crystal; case; method; remark; CBM depth below vacuum [eV]
BiSbTe3; sheet, two layers, turned 180°, Te over Te; LDA; -; 4.60
Ga2TeSe; sheet, two layers, turned 180°, Te over a hollow; r²SCAN+D3(BJ); doubtful; 4.35
BiSbSe3; two-dimensional structure, two layers, turned 180°, Se over Bi; LDA; doubtful; 5.36
ZrSSe; sheet, two layers, turned 180°, S over S; PBE+D3(BJ); -; 5.21
Ge2Sb2S5; two-dimensional structure; PBE0@PBE; -; 4.48
SnS2; sheet, two layers, parallel, S over Sn; HSEsol; -; 5.27
ZrS2 (zirconium(IV) sulfide); two-dimensional structure; HSE06; -; 5.14
InS; sheet, two layers, turned 180°, S over S; BLYP; -; 4.46